Q: What does r2SCAN+rVV10 give for the (11-1) ZnAl<sub>2</sub>Se<sub>2</sub>S<sub>2</sub> surface [C2, no. 5] (remark: may be polar)?
A: The surface energy per unit area is 0.7 J m-2.

Task: estimate the r2SCAN0 result for SrAu<sub>2</sub>O<sub>4</sub> [I4<sub>1</sub>/a, no. 88].
Answer: formation energy -1.1 eV atom⁻¹